Compound & Symmetry & Case & Theory & Remark & Result \\
\hline
SiTeS & P21/c & - & r2SCANh & - & calculated E_g 2.86 eV \\
Ba2GeAs2 & P21/c & - & r2SCAN+rVV10 & - & shear modulus G 24 GPa; elastic modulus 61 GPa \\
hexagonal Li₂O₂ & P6₃/mmc, #194 & - & r2SCAN+U+rVV10 & - & net spin moment 0.00 μB/atom \\
Al₂Ge₂O₇ & P2₁/c, #14 & - & r²SCAN & - & K_0 133 GPa \\
Ti₅HfN₆ & C2/m, #12 & - & r²SCAN & - & ΔE_f -1.92 eV/atom \\
CdOHCl & P3̄m1, #164 & - & r2SCAN+D4 & - & shear modulus G 14 GPa; elastic modulus 37 GPa \\
Sn₃Bi₂Te₆ & R3̄m, #166 & - & HSE06 & - & calculated E_g 0.56 eV \\
Nb₄SiC₂ & Cmcm, #63 & - & r²SCAN & - & clean-limit London penetration depth (r2SCAN, with any spin-orbit correction) 78 nm; intrinsic coherence length ξ_0 574 nm; λ_ep⟨(ħω)²⟩ in r²SCAN, including any correction for spin–orbit coupling 496 meV²; Allen-Dynes logarithmic average frequency ω_ln (r2SCAN, any SOC correction included) 24.2 meV \\
SiPN₃ & P2₁, #4 & gap: HSE06, wavelength: 589, thickness: 500 & r²SCAN & - & calculated Kane parameter E_p for the transition across the lowest direct bandgap 0.60 eV \\
Nb₅Ti₂ & C2/m, #12 & spin-orbit: if heavy & r²SCAN & - & ρ(300 K) for 8 nm × 8 nm wire (r2SCAN, SOC-corrected where applicable) 65.2 micro-ohm cm \\
CdCuEr₂ & P4/mmm, #123 & - & r²SCAN & 4f moments left out & net spin moment 0.00 μB/atom \\
cubic CdS & F4̄3m, #216 & - & TASK & - & calculated difference between the minimum direct gap and the fundamental gap with the TASK functional 0.00 eV \\
InP & - & - & r2SCAN's bands fitted to HSE06's (with spin-orbit coupling) & - & HSE06+SOC band gap of the bands used 1.33 eV \\
GaLiGe & P6₃mc, #186 & - & r2SCAN, with independent particles & - & imaginary part of the film's refractive index at 365 nm 3.92; film n at 365 nm 3.50 \\
MnAl2O4 spinel & Fd-3m & - & r²SCAN & without scattering by spins & r2SCAN-BTE κ_l ∥ a at 300 K 17.30 W/(m·K); b-axis κ_l at T = 300 K obtained by solving the BTE with the r²SCAN functional 17.30 W/(m·K); lattice thermal conductivity along [001] at 300 K obtained by solving the BTE with r2SCAN force constants 17.30 W/(m·K); directionally averaged lattice thermal conductivity κ_l at 300 K for a monoisotopic composition (Peierls–Boltzmann equation, r2SCAN) 17.32 W/(m·K); lattice contribution to the thermal conductivity at 300 K, maximized over direction (Boltzmann equation, r2SCAN functional) 17.30 W/(m·K) \\
α-Hf₂O₉P₂ & - & wavelength: 248, thickness: 2000, diameter: 80, bias: 5, gap: HSE06, bands: semilocal, hole mobility: 1 & AMSET (on r2SCAN's bands) & with an input set by hand & μ_n (photodiode) 6.5 cm2/V·s \\
Al₃FeSi₂ & I4cm, #108 & - & r²SCAN & - & electron-phonon resistivity at 300 K 89.6 micro-ohm cm \\
TiLa₂O₅ & Pnma, #62 & - & G0W0@r2SCAN, with spin-orbit coupling where it matters, at 300 K & - & conduction-band density of states mass from G₀W₀ 4.88 m_e \\
HoScOs & Pnma & - & r²SCAN & - & shear modulus G 38 GPa; elastic modulus 102 GPa \\
Zr5TaN6 & C2/m & - & r²SCAN & - & net spin moment 0.00 μB/atom \\
TiSi₂O₆ & C2/c, #15 & - & HSE06 & - & ΔE_f -2.99 eV/atom \\
Co₂KN₂ & I4/mcm, #140 & - & r2SCAN+rVV10 & - & atomic volume 16.4 A^3/atom \\
Zn₂Hg₂TeSe₃(101) surface & C2, #5 & - & r2SCAN+rVV10 & - & E_vac − E_VBM 5.62 eV \\
PtCoSc₄ & I422, #97 & - & r²SCAN & - & mass per unit volume 6.05 g/cc; energy relative to the most stable decomposition products 69 meV/atom; E_coh per atom 4.97 eV/atom; N(E_F) 0.78 per eV per atom \\